First-principles data

1. Ni1 Si3 Y2 (Fddd): GGA-PBEsol shear modulus 80 GPa, Young's modulus 194 GPa
2. Hf2 Mn1 Os1 (Fm-3m): r²SCAN shear modulus 78 GPa, Young's modulus 203 GPa